First-principles data

We ran r²SCAN on CuLaPt2 (R-3m) and found that its ⟨q_Bader⟩(La) is 1.57 e, its ⟨q_Bader⟩(Pt) is -0.84 e and its ⟨q_Bader⟩(Cu) is 0.11 e.
We ran r²SCAN on Pr(SO4)Cl (P21/c) and found that its ⟨q_Bader⟩(Pr) is 2.35 e, its ⟨q_Bader⟩(S) is 4.11 e, its ⟨q_Bader⟩(Cl) is -0.72 e and its ⟨q_Bader⟩(O) is -1.43 e.
When AuBa3O (C2/m) is calculated with r2SCAN+rVV10, the ⟨q_Bader⟩(Ba) is 1.12 e, the ⟨q_Bader⟩(Au) is -1.87 e and the ⟨q_Bader⟩(O) is -1.49 e.
When FeMn2O4 (C2/m) is calculated with r2SCAN+U, the ⟨q_Bader⟩(Mn) is 1.70 e, the ⟨q_Bader⟩(Fe) is 1.76 e and the ⟨q_Bader⟩(O) is -1.29 e.
We ran r²SCAN on AlBaF6In (P3m1) and found that its ⟨q_Bader⟩(Ba) is 1.76 e, its ⟨q_Bader⟩(In) is 0.94 e, its ⟨q_Bader⟩(Al) is 2.63 e and its ⟨q_Bader⟩(F) is -0.89 e.
When Co3NiP2 (Pmc21) is calculated with r²SCAN, the ⟨q_Bader⟩(Co) is 0.20 e, the ⟨q_Bader⟩(Ni) is 0.29 e and the ⟨q_Bader⟩(P) is -0.44 e.
When Pd2SnTe (P-6m2) is calculated with r²SCAN, the ⟨q_Bader⟩(Pd) is -0.36 e, the ⟨q_Bader⟩(Sn) is 0.75 e and the ⟨q_Bader⟩(Te) is -0.03 e.
We ran r²SCAN on Cu2Pd8Sb (C2/m) and found that its ⟨q_Bader⟩(Pd) is -0.16 e, its ⟨q_Bader⟩(Cu) is 0.27 e and its ⟨q_Bader⟩(Sb) is 0.73 e.
We ran r2SCAN+U on F9NiPd2 (P321) and found that its ⟨q_Bader⟩(Ni) is 1.60 e, its ⟨q_Bader⟩(Pd) is 1.79 e and its ⟨q_Bader⟩(F) is -0.57 e.
When NiP2Zr2 (P63/mmc) is calculated with r²SCAN, the ⟨q_Bader⟩(Zr) is 1.72 e, the ⟨q_Bader⟩(Ni) is -0.45 e and the ⟨q_Bader⟩(P) is -1.49 e.
We ran r²SCAN on Ga7In2 (P-31m) and found that its ⟨q_Bader⟩(In) is 0.19 e and its ⟨q_Bader⟩(Ga) is -0.06 e.
We ran r²SCAN on CuNi2Pt3 (P4/mmm) and found that its ⟨q_Bader⟩(Ni) is 0.46 e, its ⟨q_Bader⟩(Pt) is -0.43 e and its ⟨q_Bader⟩(Cu) is 0.38 e.
When InMgY3 (Cmcm) is calculated with r²SCAN, the ⟨q_Bader⟩(Y) is 0.99 e, the ⟨q_Bader⟩(Mg) is -0.30 e and the ⟨q_Bader⟩(In) is -2.38 e.
When NaTlCd2Br6 (C2/c) is calculated with r2SCAN+rVV10, the ⟨q_Bader⟩(Na) is 0.88 e, the ⟨q_Bader⟩(Tl) is 0.69 e, the ⟨q_Bader⟩(Cd) is 1.04 e and the ⟨q_Bader⟩(Br) is -0.61 e.
We ran r²SCAN on O7P2Sb (P21) and found that its ⟨q_Bader⟩(Sb) is 2.67 e, its ⟨q_Bader⟩(P) is 3.88 e and its ⟨q_Bader⟩(O) is -1.49 e.
We ran r²SCAN on BaHf2N3 (Immm) and found that its ⟨q_Bader⟩(Ba) is 1.23 e, its ⟨q_Bader⟩(Hf) is 2.18 e and its ⟨q_Bader⟩(N) is -1.86 e.